tetragonal LuAlH₄F₂ in #139
functional: r2SCAN
electron effective mass: 0.70 m_e

C4H8N12S6 in P21/c
functional: PBEsol+D3(BJ)
electron effective mass: 2.47 m_e

monoclinic Hg₃Zn₄Te₇ in #8
functional: r2SCAN
electron effective mass: 0.06 m_e

rhombohedral SnBi₂PbO₆ in #146
functional: PBEsol
electron effective mass: 1.59 m_e

tetragonal CaIn₂Te₄ in #97, (001)-plane biaxial strain: -4.5%
functional: LDA
electron effective mass: 0.30 m_e

orthorhombic Cu₂CdGeS₄, ε_[001] = -0.8%, uniaxial
functional: r2SCAN
electron effective mass: 0.15 m_e

orthorhombic LaYAl₂O₆ in #44, P = 3 GPa
functional: LAK
electron effective mass: 0.76 m_e

monoclinic MgCd₂Zn₃Te₆ in #8, -2.25% (010) biaxial strain, out-of-plane dimension fixed
functional: PBEsol
electron effective mass: 0.10 m_e

monoclinic KTlO in #12
functional: mBJ
electron effective mass: 0.50 m_e

rhombohedral AlB₆As₇ in #146
functional: GFN1-xTB (tight binding)
electron effective mass: 0.32 m_e

tetragonal Cd₄ZnSe₅ in #82, -3.6% (001) biaxial strain, out-of-plane dimension fixed
functional: HSE06
electron effective mass: 0.12 m_e

LiAcFeH6 in P3m1
functional: mBEEF
electron effective mass: 1.06 m_e

tetragonal Rb₂CdGeO₄ in #82
functional: rMGGAC
electron effective mass: 0.41 m_e

orthorhombic C₂N₂Te in #64, P = 1.5 GPa
functional: r2SCAN+D3(BJ)
electron effective mass: 0.84 m_e

CdMgO2 in I-42d
functional: MS1
electron effective mass: 0.27 m_e

double perovskite LiLa₂NbO₆, ε_[001] = -0.5%, uniaxial
functional: PBEsol
electron effective mass: 2.04 m_e